First-principles data

crystal  space group  case  theory  result  experiment
Ta5V3  P4/mmm  -  PBEsol  density of states within about 0.2 eV of the Fermi level 1.559 states/eV per atom  -
Ir5Ru4  I4/mmm  -  r2SCAN  elastic constant C33 613.6 GPa; elastic constant C44 290.8 GPa; Poisson's ratio (Hill average) 0.224; longitudinal speed of sound in a polycrystal 6.153 km/s; transverse speed of sound in a polycrystal 3.668 km/s; elastic Debye temperature 502.9 K  -
As2Bi4Se3  P-3m1  +0.75% strain applied along the [1-100] axis  HSE06+D3  mean transverse strain -0.215 %  -
Br6MgTi  R-3  -  r2SCAN  volume 27 Å³ per atom  -
CdSnZn2O4  Pmm2  -  PBEsol  energy of formation -1.0 eV per atom  -
Eu3HgSTe3  R3m  ε_biax = +1% in the (11-20) plane  HSE06  net moment 2.6 μB per atom  -
O2Sn  Pbca  -  r2SCAN  energy of formation -1.8 eV per atom  O2Sn (rutile, P42/mnm): formation enthalpy -138.8 kcal/mol
Bi3Fe3O12PbTi  R3  -  MACE-MPA-0 (machine-learned potential)  volume 13 Å³ per atom  -